Calculated properties

Calculations on FeMg2Pt5 (Pbam) with DFT-r2SCAN yield a ΔHf of -0.62 eV atom⁻¹. With DFT-r2SCAN, we obtain for Ga3RuY3 (C2/m) an average volume per atom of 21.9 Å³/atom. Calculations on Co2RhZr3 (Cmmm) with DFT-r2SCAN yield a shortest Zr–Co bond length of 2.78 Å and a shortest Zr–Rh bond length of 2.80 Å. Calculations on OSY (Cmce) with DFT-r2SCAN yield a b-axis hole effective mass of 0.42 m_e, a c-axis hole effective mass of 0.42 m_e and an a-axis hole effective mass of 9.4 m_e.